formula & system & theory & remark & energy referenced to the average over O sites, charge +1 [eV] \\
\hline
interstitial H in a-InGaZnO4 at a reduced density of 5.24 g/cm³ & averaged over all O with 2 In and 2 Zn nearest neighbours & r2SCAN & a learned potential made the glass; not checked against measurements & -0.05 \\